Simulation summary

- MgMnF₄ [C2/c], (001) face, film 5.5 angstroms in thickness: HSE06 calculated E_g 5.12 eV
- RbMo3S3 [P63/m], K substituting for Rb, 1 in 4: PBEsol energy of substitution 0.10 eV